Simulation summary

| crystal | system | theory | remark | shortest hydrogen–tungsten distance, from the molecule to the surface [Å] | z-position of the precursor Ta relative to the top heavy atom of the undisturbed layer [Å] | net Bader charge of the adsorbed molecule [e] |
|---|---|---|---|---|---|---|
| clean (110) surface of tungsten | pentakis(dimethylamido)tantalum adsorbed on a full inhibitor layer of (dimethylamino)trimethylsilane (bound by SiMe3(NMe2) → SiC5H14N* + ½ H2; 2.0 per nm²), less one molecule per cell,, A = 1.48 nm² per cell | r2SCAN+rVV10 | its electronic state is in doubt | 2.27 | 0.6 | -0.06 |